At the PBEsol ΔSCF on r²SCAN+rVV10 geometries level, a surface Hf atom (bonded to 6 O, and to N of the adsorbate; 1.8 Å below the adsorbate-free surface's top heavy atom) beside intact adsorbed NH3 on surface-hydroxylated m-HfO$_{2}$(-111) (2.3 OH_t and 2.3 OH_br per nm²) (areal coverage of 0.76 per square nanometer) (remark: its lab check passed, but had no case like this; its calibration, in a metal, may not carry over; less sure for a transition metal in a compound) shows a Hf 4f7/2 binding energy (referenced to the vacuum level of the adsorbate-free surface, calibrated to one measured line) of 21.09 eV.

According to transition-state theory on r²SCAN+rVV10, the reaction Hf(OtBu)4 → C16H35HfO4* + H* (by C-H scission; Hf(OtBu)4 = tetrakis(tert-butoxo)hafnium) at a full inhibitor layer of butanethiol (bound by BuSH → C4H9S* + ½ H2; 6.1 per nm²), less one molecule per cell, on bare Cu(111) (1.48 nm² cell, gas at 10 Pa) (remark: not checked against measurements; a surface atom is drawn up, over an unknown barrier; an unconfirmed saddle; assumes that the H is carried off; with estimated vibrations) has a log10(r$_{net}$ / s⁻¹) per site at 150 °C, competing reactions neglected of -25.4, a log10(r$_{net}$ / s⁻¹) per site at 250 °C, competing reactions neglected of -21.6 and a log10(r$_{net}$ / s⁻¹) per site at 350 °C, competing reactions neglected of -19.0.

According to r²SCAN+rVV10//rev-vdW-DF2, the reaction TiCl4(g) + 4 SiH3N(CH3)2(g) → TiSi2(s) + 4 CH3NCH2(g) + 2 SiCl2(g) + 8 H2(g) (remark: this method missed its lab check, putting depositions too far uphill) has an electronic energy change of the reaction, ΔE of 9.73 eV, a Gibbs free energy of reaction at 200 °C and 1 bar partial pressure of each gas of 3.26 eV, a Gibbs free energy of reaction at 300 °C and 1 bar partial pressure of each gas of 2.12 eV and a Gibbs free energy of reaction at 400 °C and 1 bar partial pressure of each gas of 0.98 eV.

According to r²SCAN, a Zn atom (neighbours O at 1.90, 2.04, 2.08, 2.12 and 2.19 Å; nearest metal Ga at 2.73 Å) in a-In–Ga–Zn–O with cation ratio In:Ga:Zn = 1:1:2 (pristine structure from quench run 4) (remark: not checked against measurements; a learned potential made the glass) has a ΔE$_{B}$(Zn 1s, initial state) with respect to the pristine-film Zn average of -0.18 eV.

According to LC-ωPBE-D3(BJ)/SMD//B3LYP-D4 with no outer waters and a literature proton hydration energy, the aqueous half-reaction [Cu(OH)(H2O)5]²⁺ + e⁻ ⇌ [Cu(OH)(H2O)5]⁺ (remark: the same calculation in ωB97M-V/SMD missed its lab check; the method's mean absolute error on like measurements is 0.44 V; a ligand is largely a radical, so the oxidation state is only formal) has a standard potential E° vs. SHE of 2.48 V.

At the r²SCAN level, an In atom (bonded to 4 O; to 5 O without the defect; 3.07 Å from the defect) at an O vacancy (charge +2; the missing O was bonded to 1 In and 2 Zn; nearest metals Zn at 2.6 Å, Zn at 2.7 Å, In at 3.1 Å, Zn at 3.5 Å and Ga at 3.6 Å) in a-InGaZnO$_{4}$ cooled at a rate of 270 × 10¹² K/s (remark: not checked against measurements; a learned potential made the glass; includes a lasting rearrangement of the glass; without the cell's charged background, about 0.2 eV higher per unit of positive charge; with the core hole its sign may differ) shows a ΔE$_{B}$(In 1s, initial state) with respect to the pristine-film In average of 0.41 eV and an In 1s binding energy shift in the initial-state approximation, relative to the same atom without the defect of 0.55 eV.

According to optB88-vdW on rev-vdW-DF2 geometries, an ordered monolayer of the silanetriol C12H12O3Si (O-H* + R-Si(OH)3 → O-Si(OH)2R* + H2O, R = biphenyl-4-yl) on β-Si3N4(0001) with 6.0 OH and 6.0 NH per nm² (4 molecules per nm², 2 per cell) (remark: this kind of calculation missed its lab check; such changes were mostly too negative; the silanes aren't cross-linked) has a ΔΦ (vacuum level shift, no band bending) of -2.33 eV.

At the r²SCAN ΔSCF on r²SCAN+rVV10 geometries level, a C atom (in C8H21HfN2O2; bonded to 3 H and N; one of 2 alike) of the adsorbed product of the step O-Hf(NEtMe)3* + glycol → O-Hf(NEtMe)2(OCH2CH2OH)* + HNEtMe (earlier: Hf(NEtMe)4 binds at O-H and loses NEtMe as HNEtMe) on hydroxylated α-cristobalite SiO$_{2}$(101) (single silanols, 4.9 OH/nm²) (areal coverage of 0.61 per square nanometer) (remark: not checked against measurements; the product may have lower forms) shows a XPS chemical shift of C 1s referenced to C bonded to 3 H and one N in TEMAHf vapor of 0.17 eV, a C 1s core-level shift in the initial-state approximation, referenced to C bonded to 3 H and one N in the free Hf(NEtMe)4 molecule of 0.53 eV and a screening contribution to the C 1s binding energy shift with respect to C bound to 3 H and N in gaseous TEMAH of -0.36 eV.

According to HSE06 ΔSCF on r²SCAN geometries, the point defect F$_\text{O}$ in c-In$_{2}$O$_{3}$ (charge +1, atom: O with 4 In at 2.17 to 2.24 Å and 1 F at 2.76 Å, 2.8 Å from the defect) (remark: such values missed their lab check) has an O 1s XPS chemical shift relative to the defect-free host of 0.61 eV.

According to PBE0-D3(BJ) on r²SCAN+rVV10 geometries, one Ne atom in amorphous silicon oxycarbide with 9% C and no H (modelled as Si42C10O64) (at one cell's bottleneck, in a ring of 10 Si, 1 C and 9 O atoms, centred 2.34 Å from the nearest atom of the undisturbed glass, closest contact Ne to O 2.43 Å) (remark: not checked against measurements; the glass is a bond-switching model) has a permeation barrier (highest point on the lowest-barrier path through the glass, relative to the free gas) of 0.25 eV and a diffusion energy barrier ΔE$_{diff}$ (top of the easiest pathway through the glass, with the lowest-energy site as zero) of 0.34 eV.

At the DD-PBE0 on HSE06 geometries level, a vacancy of Zr in monoclinic ZrO2 (space group P21/c) (charge -1, spin 1/2, about C1 symmetry, nucleus: Zr with 7 O at 2.06 to 2.28 Å, 5.8 Å from the atom with the most spin) (remark: the state is in doubt; the isotropic part lacks core polarization) shows an axial hyperfine parameter b of ⁹¹Zr (defined by A∥ = a + 2b) of -0.11 MHz.

At the r²SCAN-D4//ωB97X-D3(BJ) level, the gas-phase ligand exchange Ni(CH2CHCH2)Cp + Al(CH3)3 → Ni(CH2CHCH2)(CH3) + Al(CH3)2Cp (remark: not checked against measurements) shows a ΔH of reaction at 298 K of 147.2 kJ/mol.

At the transition-state theory on PBEsol level, a Cu monomer on W(211) (remark: the same calculation in r2SCAN+rVV10 missed its lab check on barriers) shows a k$_{hop}$ per path along the easiest direction (T = 25 °C) of 1.8e+06 s⁻¹, a k$_{hop}$ per path along the easiest direction (T = 100 °C) of 3e+07 s⁻¹, a k$_{hop}$ per path along the easiest direction (T = 250 °C) of 7.4e+08 s⁻¹ and a k$_{hop}$ per path along the easiest direction (T = 400 °C) of 4.4e+09 s⁻¹.

According to ωB97M-V//ωB97X-D3(BJ), the gas-phase protolysis Pt(CH3)3Cp + HCl → Pt(CH3)2CpCl + CH4 has a ratio of the Eckart tunneling-corrected to the uncorrected rate constant for the highest TS at 100 °C of 1.1, a ratio of the Eckart tunneling-corrected to the uncorrected rate constant for the highest TS at 200 °C of 1.1, a ratio of the Eckart tunneling-corrected to the uncorrected rate constant for the highest TS at 300 °C of 1 and a ratio of the Eckart tunneling-corrected to the uncorrected rate constant for the highest TS at 400 °C of 1.

At the LAK on r²SCAN geometries level, an O atom (bonded to 2 In and 1 Zn; to 2 In and 2 Zn without the defect; 2.75 Å from the defect) at an O vacancy holding one H (charge +1; as H on metal; the missing O was bonded to 3 In; nearest metals In at 2.0 Å, In at 2.5 Å, Zn at 2.8 Å, In at 2.9 Å and In at 3.3 Å) in amorphous In-Ga-Zn oxide (In:Ga:Zn = 4:2:3) (remark: such values missed their lab check; a learned potential made the glass) shows a ¹⁷O C_Q of 3.59 MHz.

At the scalar-relativistic Hartree-Fock level, the Kr + Sr system (two neutral atoms in free space) (zero of energy at infinitely separated atoms, lowest electronic state obtained) (remark: not checked against measurements) shows an interatomic potential at 1.3 Å of 73.46 eV, an interatomic potential at 1.4 Å of 53.65 eV, an interatomic potential at 1.5 Å of 39.05 eV, an interatomic potential at 1.6 Å of 28.60 eV, an interatomic potential at 1.8 Å of 15.44 eV and an interatomic potential at 2 Å of 8.350 eV.

According to GGA-PBEsol, a cluster of 4 Pt atoms on the clean Ta termination of θ-TaN(0001) (unreacted adsorbed state) (remark: the same calculation in r2SCAN+rVV10 missed its lab check) has an energy of the heaped or upright form less the flat-lying form of 2.42 eV.

According to LAK on r²SCAN geometries, a Zn atom (bonded to 5 O at 1.96 to 2.27 Å) in a-In–Ga–Zn–O with cation ratio In:Ga:Zn = 5:1:6 (pristine structure from quench run 1) (remark: such values missed their lab check; a learned potential made the glass; the sign means little, as η is near 1) has a ⁶⁷Zn NMR quadrupolar coupling parameter C_Q of -24.3 MHz.

At the rev-vdW-DF2 level, CH$_{2}$CHCHCH* on the Si-terminated hexagonal MoSi$_{2}$(10-11) surface shows a sum of net atomic Bader charges over the adsorbate of -1.98 e, an adsorption-induced work function change at a coverage of one adsorbate per 1.07 nm² of -0.56 eV and a largest harmonic frequency of the adsorbed species of 3012 1/cm.

According to r²SCAN, an Si2=N• dangling bond near the Si$_{3}$N$_{4}$/Si(111) interface (3.1 Å into the a-Si$_{3}$N$_{4}$ from interface 2) (remark: one site in one model; shallow levels aren't counted) has a q for all E$_{F}$ within the Si band gap of -1 e.

According to r²SCAN+rVV10, Sr in place of Hf at the 180° domain wall on (010) in polar orthorhombic (Pca21) HfO2 (with the tetragonal pattern reversed and the polar layers in register, which is locally Pbca, charge -2, defect at (0, 0, 0) of the non-polar parent's cell, one defect per 53 Å² of wall, wall moving with oxygen crossing the cation plane) (remark: not checked against measurements; uncorrected for its images' field, which can attract the wall) has a ΔE‡ of the domain-wall step through the defect, easier direction of 0.821 eV, a harder-direction activation barrier for a domain-wall step across the defect of 0.919 eV, an overall energy barrier for the domain wall to pass the defect, easier direction of 0.985 eV and an overall activation energy for the domain wall to cross the defect, harder direction of 1.090 eV.

At the r²SCAN+rVV10 level, Ni grown pseudomorphically on Mo(100) (3 monolayers) (remark: the slab's magnetism may be an artefact) shows a workfunction of 4.34 eV, a d$_{min}$(first layer–Mo_sub) of 2.56 Å, a q$_{Bader}$ per atom (first layer) of -0.33 e, a top-layer spin magnetic moment per atom (Hirshfeld, absolute value) of 1.06 μB and a d-band center of the top layer relative to the Fermi level of -1.67 eV.

At the HSE06-D3(BJ)//r²SCAN+rVV10 level, the reaction BCl3(g) + H* → BCl2* + HCl(g) (exchange with a surface group; the two bonds swap partners) at a surface Ge atom next to Si on H-covered Si(001)-2×1 (2.36 nm² cell) (remark: not checked against measurements) shows a binding energy before reaction (negative if bound) of -0.35 eV, an E$_{rxn}$ (separated products vs. separated reactants) of 0.39 eV, a reaction energy ΔE, separated reactants → adsorbed products (before desorption) of 0.19 eV and a desorption energy of the gas-phase product of 0.20 eV.

According to PBE0-D3(BJ)//ωB97X-D3(BJ), gaseous BFBr (name: bromofluoroboron) (remark: not checked against measurements) has a vertical IE of 9.33 eV, a vertical electron affinity (VEA) of 0.75 eV, an adiabatic electron affinity (EA_a) of 1.44 eV and a negative-ion vertical detachment energy of 2.89 eV.